Computed values

Formula  Space group  System  observed  Method  Remark  Result
HfZrO4  P-4m2  -  -  GLLB-SC  doubtful  directionally averaged hole effective mass (harmonic mean) 1.613 m_e
Ta3N5  Imm2  +3% biaxial strain in the (001) plane, other dimensions held  -  GLLB-SC  -  directionally averaged hole effective mass (harmonic mean) 1.204 m_e
Cd2Pb2S3Se  P3m1, no. 156  -  -  DFT-PBEsol  doubtful  directionally averaged hole effective mass (harmonic mean) 1.000 m_e
Pb2BiTaO6  I4/m  -  -  DFT-PBE  -  directionally averaged hole effective mass (harmonic mean) 0.445 m_e
antifluorite dimagnesium plumbide  -  under 4 GPa  Mg2Pb (Fm-3m) at ambient pressure: hole mass 0.35 m_e  mBJ  doubtful: the gap is so narrow that the bands may be inverted  directionally averaged hole effective mass (harmonic mean) 0.127 m_e
lead(II) zirconate (PbZrO3)  Amm2, no. 38  (001) in-plane biaxial strain of +1.6%, no out-of-plane cell relaxation  -  LAK  -  directionally averaged hole effective mass (harmonic mean) 0.692 m_e; total energy per atom referenced to zero strain 7.230 meV/atom; mean in-plane stress σ∥ (positive = tensile) 5.016 GPa
delta-MgB2H8  -  (100) in-plane biaxial strain of +1%, no out-of-plane cell relaxation  -  optB86b-vdW  -  directionally averaged hole effective mass (harmonic mean) 1.887 m_e
zinc blende aluminium arsenide  F-43m, no. 216  +2.4% [001] uniaxial strain, lateral dimensions fixed  -  PBE+D3(BJ)  -  directionally averaged hole effective mass (harmonic mean) 0.238 m_e; total energy per atom referenced to zero strain 4.453 meV/atom; stress along the uniaxial loading direction (positive for tension) 2.575 GPa